Q: What does r2SCAN+D3(BJ) give for MgZn7O8 (Pm) (+1.6% uniaxial strain along [010])?
A: The average electron effective mass is 0.21 mₑ.

Task: estimate the DFT (PBE) result for CoFe₂Ni (#123) (-1.5% uniaxial strain along [100]).
Answer: computed band gap E_g 0.00 eV